Computed values

When triclinic LiFeMo2O8 (P-1) is calculated with r2SCAN+U, the elastic constant (C44) is 25.9 GPa, the elastic constant (C55) is 35.2 GPa, the elastic constant (C66) is 28.9 GPa, the elastic constant (C14) is 6.0 GPa, the elastic constant (C15) is 2.6 GPa and the elastic constant (C16) is -5.5 GPa.